| crystal | system | method | remark | smallest-magnitude principal value of the ⁷³Ge hyperfine tensor [MHz] | ⁷³Ge principal hyperfine coupling constant of intermediate magnitude [MHz] | largest-magnitude principal value of the ⁷³Ge hyperfine tensor [MHz] |
|---|---|---|---|---|---|---|
| germanium (Ge) | C on a lattice site adjacent to S on a lattice site, at the measured lattice, charge +1, spin 1/2, about C3v symmetry, nucleus: Ge with 4 Ge at 2.45 Å, 5.76 Å from the atom with the most spin, mean of 3 alike | HSE | the isotropic part lacks core polarization | -2.58 | -2.81 | -5.39 |
| gallium monophosphide (GaP) | P-site Ge, charge 0, spin 1/2, about C1 symmetry, nucleus: Ge with 4 Ga at 2.38 to 2.52 Å, part of the defect and with the most spin | HSE | sensitive to the k-mesh; the isotropic part lacks core polarization | 23.1 | 23.4 | -24.0 |